Relaxed structures from a DFT study of these cases:
- the reaction Sc* + F* + HCOOH(g) → Sc(HCOO)* + HF(g) at a top Sc atom (originally bonded to 6 F) on ScF3(100) at its sixfold site
- the reaction Sc(HCOO)* + 2 F* → Sc vacancy + ScF2(HCOO)(g) at a top Sc atom (originally bonded to 6 F) on ScF3(100) at its sixfold site
- the reaction Sc* + 3 F* → Sc vacancy + ScF3(g) at a top Sc atom (originally bonded to 6 F) on ScF3(100) at its sixfold site
- the reaction Sc* + 3 F* + HCOOH(g) → Sc vacancy + ScF2(HCOO)(g) + HF(g) at a top Sc atom (originally bonded to 6 F) on ScF3(100) at its sixfold site
- the etch reaction ScF3(s) + HCOOH(g) → ScF2(HCOO)(g) + HF(g) of bulk ScF3 (Pm-3m)
- a top Sc atom (originally bonded to 6 F) carrying 1 HCOO (the surface has 1 F fewer) on ScF3(100) at its sixfold site

They can include metastable forms and reference structures, such as a clean host or a free molecule. Learned potentials proposed many of the starting structures, and made any amorphous part.

A slab (CF89HO2Sc30), relaxed in r2SCAN+rVV10 with the first 35 atoms held:
123
Lattice="12.7155 0 0 0 12.7155 0 0 0 32.5" pbc="T T F"
F 8.837 1.39 6.002
F 1.21 3.934 6.002
F 6.298 6.477 6
F 11.379 9.02 6.001
F 3.749 11.561 6.002
Sc 8.912 1.263 7.825
Sc 1.282 3.806 7.824
Sc 6.368 6.349 7.822
Sc 11.455 8.892 7.823
Sc 3.825 11.435 7.824
F 10.866 0.598 7.906
F 0.639 1.844 7.917
F 3.237 3.141 7.907
F 5.725 4.387 7.915
F 8.323 5.684 7.906
F 10.812 6.931 7.918
F 0.694 8.227 7.903
F 3.183 9.474 7.919
F 5.78 10.771 7.904
F 8.268 12.017 7.918
F 4.487 0.663 8.087
F 6.963 1.904 8.101
F 9.573 3.205 8.089
F 12.049 4.447 8.099
F 1.943 5.748 8.091
F 4.419 6.989 8.096
F 7.029 8.292 8.088
F 9.506 9.533 8.1
F 12.117 10.835 8.087
F 1.877 12.076 8.102
Sc 0.005 0.001 8.293
Sc 5.091 2.544 8.293
Sc 10.177 5.087 8.293
Sc 2.548 7.63 8.292
Sc 7.634 10.173 8.293
F 8.998 1.16 10.002
F 1.352 3.695 9.974
F 6.423 6.227 9.972
F 11.53 8.802 9.969
F 3.921 11.318 9.975
F 12.596 0.148 10.202
F 4.989 2.682 10.206
F 10.097 5.209 10.206
F 2.47 7.757 10.209
F 7.533 10.311 10.206
F 7.017 1.983 11.94
Sc 1.294 3.812 11.926
Sc 6.376 6.354 11.925
Sc 11.454 8.898 11.921
Sc 3.825 11.446 11.925
F 1.934 12.152 11.867
F 4.535 0.615 12.027
Sc 8.917 1.267 11.985
F 9.645 3.162 12.043
F 12.121 4.523 11.986
F 1.996 5.704 12.025
F 4.479 7.063 12.005
F 7.075 8.244 11.956
F 9.565 9.608 11.987
F 12.166 10.791 12.024
F 10.754 7.027 12.144
F 0.588 1.932 12.195
F 3.167 3.111 12.212
F 5.665 4.484 12.207
F 8.251 5.65 12.209
F 0.618 8.202 12.208
F 3.122 9.569 12.195
F 8.215 12.089 12.197
Sc 0.025 12.713 12.232
F 10.812 0.56 12.271
Sc 5.113 2.541 12.268
Sc 10.194 5.085 12.266
Sc 2.558 7.632 12.27
Sc 7.635 10.165 12.265
F 5.693 10.745 12.252
F 8.739 1.416 13.993
F 1.212 3.92 13.996
F 6.321 6.525 13.993
F 11.37 9.012 13.995
F 3.623 11.61 13.999
F 5.174 2.444 14.224
F 10.322 5.105 14.217
F 2.614 7.547 14.229
F 7.673 9.954 14.21
F 0.36 12.529 14.182
F 10.896 0.612 15.458
Sc 1.32 3.826 15.907
Sc 6.384 6.383 15.908
Sc 11.436 8.906 15.909
Sc 3.768 11.486 15.912
F 8.317 12.061 15.926
Sc 8.991 1.24 15.975
F 3.181 3.186 16.103
F 9.611 3.151 16.076
F 5.78 4.504 16.131
F 8.26 5.752 16.109
F 0.603 8.294 16.114
F 3.167 9.607 16.137
F 5.638 10.826 16.073
Sc 12.671 0.02 16.176
F 0.697 1.924 16.178
F 10.864 7.041 16.211
F 4.427 0.599 16.269
F 7.092 1.868 16.289
F 12.183 4.418 16.301
F 1.93 5.675 16.262
F 4.517 6.989 16.27
F 6.991 8.221 16.341
F 9.592 9.517 16.293
Sc 7.617 10.198 16.336
F 12.089 10.778 16.274
Sc 5.165 2.538 16.367
Sc 10.206 5.068 16.355
Sc 2.559 7.643 16.368
F 1.908 12.085 16.455
O 9.709 0.953 17.914
O 11.857 0.328 18.029
F 5.021 2.652 18.189
F 10.131 5.065 18.188
F 2.487 7.742 18.196
F 7.579 10.407 18.157
C 10.748 0.66 18.54
H 10.703 0.688 19.637

A slab (CF89HO2Sc30), relaxed in r2SCAN+rVV10 with the first 35 atoms held:
123
Lattice="12.7155 0 0 0 12.7155 0 0 0 32.5" pbc="T T F"
F 8.837 1.39 6.002
F 1.21 3.934 6.002
F 6.298 6.477 6
F 11.379 9.02 6.001
F 3.749 11.561 6.002
Sc 8.912 1.263 7.825
Sc 1.282 3.806 7.824
Sc 6.368 6.349 7.822
Sc 11.455 8.892 7.823
Sc 3.825 11.435 7.824
F 10.866 0.598 7.906
F 0.639 1.844 7.917
F 3.237 3.141 7.907
F 5.725 4.387 7.915
F 8.323 5.684 7.906
F 10.812 6.931 7.918
F 0.694 8.227 7.903
F 3.183 9.474 7.919
F 5.78 10.771 7.904
F 8.268 12.017 7.918
F 4.487 0.663 8.087
F 6.963 1.904 8.101
F 9.573 3.205 8.089
F 12.049 4.447 8.099
F 1.943 5.748 8.091
F 4.419 6.989 8.096
F 7.029 8.292 8.088
F 9.506 9.533 8.1
F 12.117 10.835 8.087
F 1.877 12.076 8.102
Sc 0.005 0.001 8.293
Sc 5.091 2.544 8.293
Sc 10.177 5.087 8.293
Sc 2.548 7.63 8.292
Sc 7.634 10.173 8.293
F 8.995 1.165 10.018
F 1.336 3.69 9.976
F 6.418 6.246 9.978
F 11.557 8.788 9.973
F 3.897 11.33 9.984
F 12.572 0.167 10.198
F 5.015 2.679 10.207
F 10.1 5.196 10.211
F 2.451 7.769 10.209
F 7.537 10.322 10.192
F 9.506 9.494 11.837
F 1.879 12.042 11.804
Sc 1.285 3.807 11.929
Sc 6.352 6.349 11.931
Sc 11.428 8.901 11.923
F 4.432 0.648 12.038
Sc 8.92 1.256 12.003
F 6.991 1.875 11.986
F 12.071 4.413 12.022
F 1.867 5.737 11.993
F 4.421 6.949 12.017
F 6.941 8.279 11.996
F 12.041 10.822 12.03
Sc 3.806 11.441 11.958
F 9.525 3.19 12.087
F 5.733 10.834 12.127
F 0.683 1.895 12.209
F 3.196 3.211 12.197
F 5.761 4.446 12.196
F 8.268 5.758 12.202
F 10.847 6.989 12.162
F 3.218 9.518 12.211
Sc 7.627 10.162 12.214
F 8.306 12.046 12.207
Sc 0.028 12.704 12.223
F 10.845 0.653 12.271
Sc 5.107 2.531 12.267
Sc 10.177 5.085 12.273
Sc 2.528 7.63 12.267
F 0.621 8.309 12.251
F 8.789 1.307 14.036
F 1.243 3.928 14.002
F 6.291 6.508 14.014
F 11.191 9.056 14.004
F 3.51 11.626 13.989
F 8.028 9.859 14.146
F 5.196 2.48 14.221
F 10.257 5.113 14.231
F 2.551 7.486 14.223
F 0.385 12.481 14.164
F 5.771 10.749 14.797
F 10.975 0.55 15.507
Sc 1.338 3.812 15.912
Sc 6.322 6.372 15.927
Sc 11.271 8.958 15.921
Sc 4.082 11.352 15.868
Sc 9.083 1.204 16.013
F 3.307 9.522 16.045
Sc 7.33 10.252 15.998
F 9.647 3.124 16.097
F 3.206 3.166 16.115
F 0.477 8.317 16.062
F 8.206 12.041 16.098
F 4.616 0.528 16.159
F 0.747 1.898 16.158
F 5.784 4.488 16.156
F 8.216 5.785 16.174
F 10.757 7.076 16.226
Sc 0.124 12.664 16.163
F 7.178 1.885 16.296
F 12.177 4.417 16.268
F 1.909 5.669 16.301
F 4.452 6.948 16.299
Sc 2.465 7.666 16.338
F 6.886 8.29 16.312
F 12.05 10.771 16.3
Sc 5.213 2.491 16.351
Sc 10.189 5.07 16.356
F 9.402 9.582 16.417
F 2.077 12.004 16.374
F 5.719 10.797 17.149
O 9.845 0.891 17.936
O 12.016 0.312 18.023
F 5.048 2.563 18.176
F 10.139 5.059 18.191
F 2.358 7.832 18.16
C 10.914 0.644 18.54
H 10.895 0.722 19.636
